DFT results

TaMo3N4 (P-3m1) was studied in PBEsol, where its min. optical phonon freq. at Γ (imag. as negative) equals 106.3 cm-1, its phonon resistivity ρph perpendicular to c at T = 300 K equals 11.68 uOhm cm, its phonon-limited electrical resistivity ρc at 300 K equals 50.03 uOhm cm, its electron-phonon interaction constant lambda equals 0.649 and its electron mean free path λ (300 K) equals 5.776 nm.

Within PBEsol, potassium thiotellurite (Cc, No. 9) is found to have an average distance from the K site to its 4 nearest neighbors of 3.158 Å.

Within PBEsol, CsRbTe2 (Pmc21) (+2% biaxial strain in the (001) plane) is found to have a V/N of 41 Å3/atom.

4H-tin disulfide was studied in rev-vdW-DF2, where its V/N equals 23 Å3/atom.

TiV2Si6 (C222) was studied in LDA, where its electronic density of states near the Fermi level (within about 0.2 eV) equals 0.337 states/eV per atom.

Within AM05, InAl2Sn (Fm-3m) (remark: doubtful) is found to have an electronic density of states near the Fermi level (within about 0.2 eV) of 0.446 states/eV per atom and an average Fermi velocity of 12.18 10⁵ m/s.

Within PBEsol, AgTlSnF₆ (P312, No. 149) is found to have a Hill shear modulus of 6.20 GPa, a Hill-averaged Young's modulus of 17.14 GPa, an elastic modulus C11 of 45.15 GPa, an elastic modulus C12 of 36.27 GPa, an elastic modulus C13 of 17.57 GPa and an elastic modulus C33 of 20.42 GPa.

bismuth oxyselenide (I4/mmm, No. 139) (+2% biaxial strain in the (100) plane) was studied in HSE06 (remark: without LO-TO splitting), where its highest optical phonon frequency at Γ equals 430 cm-1.

HfZrCoNi (Amm2, No. 38) (-1% biaxial strain in the (001) plane) was studied in PET-OMat-S (machine-learned potential), where its min. optical phonon freq. at Γ (imag. as negative) equals 107.3 cm-1.

Within EAM (force field), TiMo₇ (P4/mmm, No. 123) (-2% biaxial strain in the (001) plane) is found to have a V/N of 15 Å3/atom.

Within HSE06, In₂Al₅As₆P (R3m, No. 160) is found to have a CBM effective mass of 0.33 m_e.

Within r²SCAN, PbGe (P6₃mc, No. 186) (remark: doubtful; metallic, and in good metals electrons carry most of the heat; the lattice part leaves out scattering by electrons, so may be too high) is found to have a c-axis κ_lat at 300 K of 15.42 W/m·K.